First-principles data

We ran transition-state theory on r2SCAN+rVV10 on the reaction Si-O + HCl → Si-Cl + H-O of one molecule with one Si-O bond in low-k organosilicate glass (SiCOH) with a 2:3 CH3:Si ratio (Si₂₇C₁₈O₄₅H₅₄ supercell) (at one Si–O–Si linkage of 127°, 1.65 Å breaking bond selected for a low-energy saddle point, target Si bonded to 3 O and 1 C, leaving O to 2 Si) (remark: not checked against measurements; the glass is a bond-switching model; may be several orders of magnitude too high; rough, as the saddle's unstable mode wasn't resolved; no tunnelling or back reaction) and found that its base-10 logarithm of the unimolecular rate constant in s⁻¹ for reaction of the pre-reactive complex at 25 °C is -5.4 and its lg r at 25 °C (reaction frequency r per bond in s⁻¹, gas uptake equilibrated at 1 bar) is -9.2.

When the reaction Si-N + NH3 → Si-NH2 + H-N of one molecule with one Si-N bond in hydrogenated amorphous silicon carbon nitride (SiCN:H) with 21 at.% H (model composition Si₄₆N₃₂C₂₆H₂₈) (cleavage of one 1.84 Å bond selected for a low-lying TS, attacked Si coordinated to 1 N and 3 C, departing N to 3 Si at 84° and 132° relative to the cleaved bond) is calculated with transition-state theory on r2SCAN+rVV10 (remark: not checked against measurements; the glass is a bond-switching model; this glass's gap and easiest reactions may be those of defects; may be several orders of magnitude too high; rough, as the saddle's unstable mode wasn't resolved; no tunnelling or back reaction), the base-10 logarithm of the unimolecular rate constant in s⁻¹ for reaction of the pre-reactive complex at 25 °C is 8.1 and the lg r at 25 °C (reaction frequency r per bond in s⁻¹, gas uptake equilibrated at 1 bar) is 3.9.

We ran r2SCAN+rVV10 + harmonic transition-state theory on rescaled rev-vdW-DF2 geometries and vibrations on outward diffusion of O at the ferromagnetic Ni(111) surface (oxygen at 2.1 atoms per nm², moving from its lowest energy minimum at depths of 2.15 to 4.3 Å to its lowest at depths up to 2.15 Å) and found that its log10 of the rate coefficient in 1/s at 200 °C is 0.0, its log10 of the rate coefficient in 1/s at 300 °C is 2.2 and its log10 of the rate coefficient in 1/s at 400 °C is 3.8.

We ran RPBE + harmonic transition-state theory on rescaled rev-vdW-DF2 geometries and vibrations on O in-diffusion at Si-terminated TaSi₂(101̄2) (adsorbed oxygen at 4.9 atoms per nm² (5 per cell), only the most loosely bound atom leaving the adlayer, from its most favorable surface site to its most favorable site at most 2.15 Å below the surface) (remark: not checked against measurements; the saddle leads to a state with a displaced host atom) and found that its log10 of the rate coefficient in 1/s at 200 °C is -3.5, its log10 of the rate coefficient in 1/s at 300 °C is -0.6 and its log10 of the rate coefficient in 1/s at 400 °C is 1.4.

We ran transition-state theory on r2SCAN+rVV10 on the reaction Si-N + H2 → Si-H + H-N of one molecule with one Si-N bond in hydrogenated amorphous silicon carbon nitride (SiCN:H) with 39 at.% H (model composition Si₃₆N₂₂C₂₈H₅₄) (for scission of one 1.75 Å bond chosen for a low saddle-point energy, between the attacked Si (bonded to 2 N, 2 C) and the leaving N (bonded to 1 H, 2 Si, at 108° and 115° to the bond)) (remark: not checked against measurements; the glass is a bond-switching model; may be several orders of magnitude too high; the highest of 2 saddles; the attacked bond doesn't fully break; no tunnelling or back reaction) and found that its base-10 logarithm of the unimolecular rate constant in s⁻¹ for reaction of the pre-reactive complex at 25 °C is -19.0 and its lg r at 25 °C (reaction frequency r per bond in s⁻¹, gas uptake equilibrated at 1 bar) is -21.2.

We ran transition-state theory on r2SCAN+rVV10 on the reaction Ti-O + H2O → Ti-OH + H-O of one molecule with one Ti-O bond in non-crystalline SrTiO₃ (one typical site, d(Ti–O) = 1.83 Å, ∠Ti–O–X = 90°, 94° and 129° to this bond, attacked Ti coordination 5 O, leaving O coordination 2 Ti + 2 Sr) (remark: not checked against measurements; a learned potential made the glass; other bonds change too; may be several orders of magnitude too high; the search is unsure in glasses with a metal; includes the molecule's move from another atom, where it may react more easily; the attacked bond doesn't fully break; no tunnelling or back reaction) and found that its base-10 logarithm of the unimolecular rate constant in s⁻¹ for reaction of the pre-reactive complex at 25 °C is -2.6.

When inward diffusion of S at the Ni/Si-terminated NiSi(111) surface (axes b < a < c, 1.3 S atoms/nm², from its most stable site on the surface to that up to 2.15 Å deep) is calculated with BEEF-vdW + harmonic transition-state theory on rescaled rev-vdW-DF2 geometries and vibrations (remark: not checked against measurements; rough, as the saddle is mainly a motion of other atoms; the saddle leads to a state with a displaced host atom), the log10 of the rate coefficient in 1/s at 200 °C is -33.9, the log10 of the rate coefficient in 1/s at 300 °C is -25.9 and the log10 of the rate coefficient in 1/s at 400 °C is -20.2.

We ran rev-vdW-DF2 + harmonic transition-state theory on inward diffusion of H at the Al/Ni-terminated NiAl(110) surface (the most weakly bound atom of an adsorbed layer of 10.0 H atoms/nm² (7 per cell), with the others left on the surface, from its most stable site on the surface to that up to 2.15 Å deep, no tunneling) (remark: not checked against measurements) and found that its log10 of the rate coefficient in 1/s at 200 °C is 2.0, its log10 of the rate coefficient in 1/s at 300 °C is 3.9 and its log10 of the rate coefficient in 1/s at 400 °C is 5.2.